At the Boltzmann equation in PET-OMat, on a structure that the potential relaxed and DFT didn't level, orthorhombic NiB₄O₇ (space group Cmcm) (temperature: 300) shows a relative coherence contribution to the lattice thermal conductivity at 300 K (BTE, machine-learned potential) of 2.34 %, a proportion of heat-carrying phonon scattering due to 4-phonon interactions at 300 K (Peierls-Boltzmann equation, machine-learning force field) of 2.1 %, a Λ_50 at 300 K (phonon BTE, MLIP) of 101.3 nm, a 300 K lattice thermal conductivity (LTC) along a from the Peierls–Boltzmann equation using a machine-learned potential of 25.59 W m-1 K-1, a bb component of the lattice thermal conductivity tensor at 300 K (BTE with MLIP force constants) of 26.12 W m-1 K-1 and a c-axis lattice thermal conductivity at 300 K from the Boltzmann transport equation with a machine-learned potential of 27.34 W m-1 K-1.
According to r²SCAN+DMFT at 600 K with no U on the anions, monoclinic magnesium titanium nitride Mg₄Ti₅N₉ (space group C2/m) (double counting: following, bands: r2scan, kelvin: 600, wavelength: 5000) has a paramagnetic gap from the DMFT optics calculation of 0.0 eV, a R(5000 nm) from DMFT of 87 %, a solar-weighted absorptance of a smooth, flat surface from dynamical mean-field theory of 72 % and a DMFT luminous transmittance of a 10 nm thick metallic film of 65 %.
At the PBEsol, with the gap widened to HSE06's level, AgCdZnAlTe4 (space group I-4) (carriers: electrons) shows an ε_∞ (scissor-corrected to the HSE06 gap) of 7.3 and a static permittivity ε_s (HSE06-corrected band gap) of 10.0.
At the r²SCAN+rVV10 level, CuAsTeSe (space group C2/m) shows a V/N of 24.8 A^3/atom.
At the r²SCAN level, hexagonal intermetallic Co₄Ni₃Cu (space group P6̄m2) shows a net magnetization of 1.19 Bohr magnetons per atom.
According to r²SCAN, from the Fermi surface, Ga3Al (space group Pm-3m) has a mean intraband plasma frequency of 12.13 eV.
At the r²SCAN+rVV10 level, InAlSb2 (space group R3m) shows a V/N of 31.8 A^3/atom.
According to the Boltzmann equation for a metal (r²SCAN, scaled by Ziman's formula, with PBEsol's spin-orbit correction), tetragonal NbSiTe (space group P4/nmm) (spin-orbit: if heavy) has a phonon-limited resistivity at 77 K from the Ziman formula (r2SCAN, including any spin-orbit correction) of 4.13 μΩ·cm.
According to r²SCAN, monoclinic barium strontium magnesium fluoride BaSrMg₃F₁₀ (space group P2₁/c) has a V/N of 12.7 A^3/atom.
According to r²SCAN, trigonal TlSc₂PS₂ (space group P3̄m1) has a modulus of elasticity in shear of 41 GPa and an elastic modulus of 102 GPa.
According to rev-vdW-DF2, rhombohedral Ge₃Te₄ (space group R3̄m) has a V/N of 27.6 A^3/atom.
At the r²SCAN level, cubic La₆Ni₆P₁₆S (space group I4̄3m) shows a formation energy per atom of -1.09 eV per atom.
At the r²SCAN level, the (100) surface of CaLaNb2O3N3 (space group Pm) shows a γ_surf of 1.49 J m⁻².
At the r²SCAN level, tetragonal copper gold vanadium telluride CuAu₂VTe₄ (space group P4̄2m) shows a net magnetization of 0.00 Bohr magnetons per atom.
According to r²SCANh, rhombohedral Ca₇(CN₂)₃F₈ (space group R3̄m) has a theoretical band-gap energy of 5.23 eV.
At the r²SCAN level, rhombohedral sodium scandium sulfide NaSc₃S₄ (space group R3̄m) shows an Allen–Dynes logarithmic average frequency of 18.4 meV, a London magnetic penetration depth of the defect-free crystal from r2SCAN of 77 nm, a ξ_0 (clean limit, r2SCAN) of 114 nm, a superconducting gap variation over the Fermi surface (r2SCAN) of 73 % and an electron–phonon coupling constant times mean square phonon energy in r2SCAN of 280 meV².